Calculated properties

oxygen vacancy in a TaN(001)/a-Al2O3/TaN(001) electrode stack, 2.1 Å from the outermost electrode layer at interface 2, site with 3 Al + 1 Ta nearest neighbours, areal density 8.0×10¹³ cm⁻²; PBEsol (remark: one site in one model; the defect moves or rebonds away from this site; another form of the defect shifts it differently; only its sign was checked against measurements); ΔSBH for electrons (positive = increase in effective work function): 0.26 eV
bare Cu(111), reaction Hf(OiPr)4 → C12H27HfO4* + H* (by C-H scission; Hf(OiPr)4 = tetraisopropoxohafnium), 1.48 nm² cell; optB88-vdW//r2SCAN+rVV10 (remark: not checked against measurements); reaction energy with the products still adsorbed, referenced to the separated reactants: -0.97 eV
amorphous In-Ga oxide (In:Ga = 1:1), H atom (neighbours In at 2.21 Å (which has 5 O); nearest O at 2.60 and 2.63 Å; H at 0.843 Å) at an O vacancy holding two H (charge +1; as H2; the missing O was bonded to 3 Ga; nearest metals Ga at 1.8 Å, Ga at 2.2 Å, Ga at 2.3 Å, Ga at 3.3 Å and In at 3.4 Å); r2SCAN (remark: not checked against measurements; a learned potential made the glass; it may ionize in a larger cell; this form is never the stable one in HSE06); isotropic hyperfine constant A_iso of ¹H: 174 MHz; ¹H A-tensor principal value (smallest by absolute value): 166 MHz; ¹H HFCC (intermediate-magnitude principal component): 167 MHz; principal ¹H hyperfine coupling constant of greatest magnitude: 189 MHz
the gas-phase ion-pair formation e⁻ + SiF2BrI → SiF2I⁺ + Br⁻ + e⁻; CCSD(T)//ωB97X-D3(BJ) (remark: not checked against measurements); thermodynamic energy threshold E_thr at 0 K: 8.82 eV
Rh/Rh(111), single adatom at a B-type step with alternating Rh and Cu edge atoms; transition-state theory on r2SCAN+rVV10 with PBEsol's prefactor (remark: this method missed its lab check on barriers; the adatom is metastable, as it's lower once it enters or rearranges the surface; the slab's magnetism may be an artefact; the added element's arrangement is assumed); ledge-diffusion hop rate per path along the step bottom at 25 °C: 1800 s⁻¹; ledge-diffusion hop rate per path along the step bottom at 100 °C: 110000 s⁻¹; ledge-diffusion hop rate per path along the step bottom at 250 °C: 1.3e+07 s⁻¹; ledge-diffusion hop rate per path along the step bottom at 400 °C: 1.8e+08 s⁻¹
interstitial H in a non-crystalline In-Ga-Zn mixed oxide (In:Ga:Zn = 2:1:1 by moles of metal), N = 171 atoms, sample 1; r2SCAN (remark: a learned potential made the glass; not checked against measurements; the RPA puts such levels lower in energy); conduction band minimum minus the (+1/-1) transition level from the lowest formation energy over sites in each charge state (only the hydride included for -1): -1.09 eV; E_c − E(+1/-1), lowest-energy site for each charge state: -0.76 eV
a free-standing (100) film of 6 cation layers cut from antipolar orthorhombic (Pbca) ZrO2, indexed on a 10.1 × 5.3 × 5.1 Å cell, with 1 HCl taken up on each face per 27 Å² cell; r2SCAN+rVV10 (remark: not checked against measurements; sensitive to the arrangement of H; the k-mesh can miss a band edge); electron affinity measured from the bulk E_C to the mean of the two surface vacuum levels: 4.05 eV
Ru(EtCp)2 adsorbed on bare Co(0001), not dissociated, surface concentration 0.68E14 cm-2; rev-vdW-DF2; shortest C-Co bond length between adsorbate and surface: 2.22 Å
ClF3 over a complete fcc-hollow H adlayer on Ru(0001), not dissociated, surface concentration 0.99E14 cm-2; r2SCAN+rVV10 (remark: at best metastable, as a reacted form is lower in r2SCAN+rVV10); surface deformation energy: 0.02 eV; adsorbate distortion energy: 0.18 eV; interaction energy of the deformed adsorbate and surface: -0.70 eV; nonlocal vdW term of the adsorption energy: -0.25 eV; ZPE change on adsorption: -0.02 eV; top harmonic vibrational wavenumber of the adsorbate: 587 1/cm
4H-SiC, H-C pair (H_i–C_i), 4H polytype, charge 0, Cs symmetry, local vibrational mode: the highest of 7, mainly a stretch of C-H; RPBE at r2SCAN's lattice; wave number within the harmonic approximation: 2817 1/cm
bixbyite In2O3 (space group Ia-3), interstitial H, charge +1, no free-carrier scattering; HSE06 (partly with r2SCAN force constants) + T-matrix and Boltzmann transport (remark: the same calculation in r2SCAN missed its lab check on dopants that give free carriers; the defect's scattering is probably a little low); κ_L at 300 K with 1 × 10¹⁷ defects/cm³: 12.8 W/(m·K); κ_ph (T = 300 K, n_def = 1 × 10¹⁸ cm⁻³): 12.8 W/(m·K); lattice thermal conductivity at 300 K for a defect concentration of 1 × 10¹⁹ cm⁻³: 12.7 W/(m·K); k_ph (300 K, defect conc. 1e20 cm⁻³): 12.2 W/(m·K); 300 K lattice thermal conductivity at a defect density of 1E21 cm-3: 9.71 W/(m·K)
amorphous In-Ga oxide (In:Ga = 1:5), Ga atom (bonded to 4 O; 2.31 Å from the defect) at an O vacancy holding two H (charge +2; as one H on metal and a hydroxyl; the missing O was bonded to 3 Ga; nearest metals Ga at 2.0 Å, Ga at 2.2 Å, Ga at 2.6 Å, Ga at 3.2 Å and Ga at 3.4 Å); HSE06 on r2SCAN geometries (remark: such values missed their lab check; a learned potential made the glass; the sign means little, as η is near 1); quadrupole interaction constant C_Q of the ⁷¹Ga nucleus: -6.6 MHz
gaseous 2,2,6,6-tetramethyl-3,5-heptanedione (enol) (Hthd), C atom (bonded to 3 H and C; C-C 1.54 Å; the higher in binding energy of 2 such; one of 2 alike), isolated, in vacuum; HSE06 ΔSCF on r2SCAN+rVV10 geometries; E_B(C 1s) (E_vac = 0, calibrated to one experimental line): 290.47 eV; XPS chemical shift of C 1s vs. C bonded to 4 H in CH4(g): -0.37 eV
amorphous InGaZnO4 of low density (4.75 g/cm³), 10 O atoms (those within 4 Å of the defect) at an O vacancy (charge 0; the missing O was bonded to 2 In and 1 Ga; nearest metals In at 1.7 Å, Ga at 1.7 Å, In at 1.8 Å, Zn at 3.4 Å and In at 3.8 Å); r2SCAN (remark: not checked against measurements; a learned potential made the glass); mean initial-state ΔE_B(O 1s) relative to the same atoms with no defect: 0.02 eV
interstitial O at the coincidence interface of Si-terminated NiSi2(111) with Si-terminated 3C-SiC(111), one solute atom per 1.13 nm², matched at 9:13 surface cells, rotated by 13.9°, SiC strained by 2.9% and 2.9%; RPBE (remark: the same calculation in r2SCAN missed its lab check; an idealized interface, with no sites tried inside the SiC; the conductor would break within itself first); Δ(2γ_int) per solute atom in the Rice-Wang model, solute on the NiSi2 fracture surface (negative = embrittling): 0.63 eV
the reaction Al(CH3)2ClI* + TaI4* → Ta(CH3)I4* + Al(CH3)ClI* on Al-terminated Al3Ta(110); optB88-vdW//rev-vdW-DF2 (remark: the same calculation in rev-vdW-DF2 missed its lab check; only an estimate, as no saddle converged); E_TS − E_IS, with the reactants adsorbed separately as the initial state: 2.01 eV